V3AlC2 (P6_3/mmc, hexagonal) by DFT (PBEsol) -> V/N 11 Å³/atom
Mo3GaC2 (P6_3/mmc, hexagonal) by PET-OMAD-S (machine-learned potential) -> lowest optical phonon frequency at Γ (imaginary shown as negative) 56.50 1/cm